DFT results

DFT-LDA predicts that a (010) slab of BiSeI (bismuth selenide iodide) in Pnma, No. 62 (6.3 Å film) has an ionization energy of 5.7 eV. Measurements on BiSeI (Pnma) find an ionisation energy of 6.3 eV (approximate; BiOI contamination observed on sample surface).

DFT (PBEsol) gives ordered MgSn0.5Si0.5As2 (100) in I-4, No. 82 (6.0 Å film) an ionization energy of 5.1 eV.

DFT (PBEsol) predicts that Zr2N2O (101) in I4/mmm, No. 139 (3.8 Å film) has an ionization energy of 5.2 eV.

HSE06 hybrid DFT gives the (11-20) surface of Cd4SnS4Se in R3m (3.9 Å film) an ionization energy of 6.3 eV.

DFT-LDA predicts that CrLiRb2I6 (10-10) in P-3m1, No. 164 (6.8 Å film) has an ionization energy of 5.1 eV.

HSE06 hybrid DFT gives the (001) surface of CdHg2SeO6 in P-1 (13.9 Å film) an ionization energy of 8.3 eV.

BLYP gives the (110) surface of K3CrH6 in Fm-3m (8.9 Å film) an ionization energy of 3.1 eV.

HISS gives NiMg4O5 (100) in C2/m, No. 12 (12.8 Å film) an ionization energy of 4.5 eV.